Calculated properties

RbLiSe (P4/nmm) by r²SCAN+rVV10 shifted to the HSE06 gap -> refractive index extrapolated to infinite wavelength 1.99, electronic dielectric constant 3.95, real refractive index (589 nm) 2.07, long-wavelength Δn 0.006, birefringence at a wavelength of 589 nm 0.008, reciprocal dispersive power 16